Computed values

Q: What does HISS give for an N dangling bond (backed by two Si) near the interface of Si3N4 on the polar faces of GaN (1.8 Å into the amorphous Si3N4 from interface 2, the N face, (000-1), of GaN against Si3N4, total charge +1, reaction: among the atoms of N-H + H on an anion, a step that breaks N-H, N-Si and N-H and forms N-H, N-Si and N-H) (remark: one path at one site in one model; a more direct path may be much lower; more than one step, with one saddle converged; not checked against measurements)?
A: The forward activation energy is 2.03 eV and the back-reaction barrier, Eb,rev is 2.81 eV.

Task: estimate the ωB97X-D3(BJ) result for the gas-phase reaction AlF3 + H2O2 → Al(OOH)F2 + HF.
Answer: ΔS of reaction at 1 bar and 298 K -12.2 J/(mol K) and ΣZPE(products) − ΣZPE(reactants) -4.7 kJ/mol

Q: What does transition-state theory on rev-vdW-DF2//r²SCAN+rVV10 give for the reaction Ta(NMe2)5 → Ta(NMe2)4* + NMe2* (Ta(NMe2)5 = pentakis(dimethylamido)tantalum) at a full inhibitor layer of bis(dimethylamino)dimethylsilane (bound by SiMe2(NMe2)2 → SiC6H17N2* + ½ H2; 1.9 per nm²) on bare ruthenium(0001) (in-plane cell area 1.57 nm², pressure of the gas 10 Pa) (remark: not checked against measurements; a product has no bond to the surface, and might desorb; an unconfirmed saddle; the inhibitors move aside, over an unknown barrier; the product can fall back, so it assumes a further step that takes 1 s; with estimated vibrations)?
A: The lg(r_net / s⁻¹) per site, competing pathways excluded, T = 150 °C is -30.7, the lg(r_net / s⁻¹) per site, competing pathways excluded, T = 250 °C is -27.7 and the lg(r_net / s⁻¹) per site, competing pathways excluded, T = 350 °C is -26.3.

Task: estimate the r²SCAN result for the Σ3 (111)[1-10] symmetric tilt grain boundary in CsCl-type RuAl.
Answer: d_min(Al-Al) 2.92 angstrom, closest Al-Ru approach 2.49 angstrom and d_min(Ru-Ru) 2.32 angstrom

Q: What does HSE give for an N dangling bond (backed by two Ga and one Al) near the interface of Si3N4 on the polar faces of Al0.25Ga0.75N (1.0 Å into the Al0.25Ga0.75N from interface 2, the N face, (000-1), of Al0.25Ga0.75N against Si3N4, total charge 0, reaction: N• + H2 → N-H + H) (remark: one path at one site in one model; the dangling bond's spin starts on another atom; the bonds that change differ from those named; the released atom ends up bonded, not free; an end point may not be fully relaxed; more than one step, with one saddle converged; the path dips below its end; not checked against measurements)?
A: The back-reaction barrier, Eb,rev is 0.61 eV.

Q: What does GGA-PBEsol give for anatase TiO2 with 1 Ti replaced by Hf in a supercell of 8 formula units (P-42m phase under -2% (001) epitaxial strain, crystallographic axes of ideal anatase chosen so that a ≤ b) (remark: not checked against measurements; its symmetry isn't settled)?
A: The lattice parameter a is 3.719 angstrom, the length of lattice vector b is 3.719 angstrom, the c-axis length is 10.014 angstrom and the volume per formula unit is 34.62 Å³.

Q: What does PBE0-D3(BJ)//ωB97X-D3(BJ) give for the gas-phase reaction ScBr3 + HCOOH → Sc(HCOO)Br2 + HBr (remark: the same calculation in ωB97M-V missed its lab check on activation energies; the saddle lies below the separated products)?
A: The ΔH‡ (298 K, singlet path, vs. separated reactants) is -63.3 kJ/mol.

Q: What does r²SCAN with half a core hole give for an O atom (neighbours In at 2.09 Å (which has 6 O), In at 2.09 Å (6 O), In at 2.16 Å (6 O)) in amorphous InGaZnO4 with a low mass density of 5.53 g cm⁻³ (no defects, quench #3, broadening = 1 eV, energy calibrated to expt. ZnO peak) (remark: not checked against measurements; a learned potential made the glass)?
A: The O K-edge XANES peak height (absolute cross section, peak 1 of 3) is 1.48 Mb, the O K-edge XAS peak cross-section (peak 2 of 3) is 0.97 Mb and the σ_peak (O K-edge XAS, peak 3 of 3) is 0.43 Mb.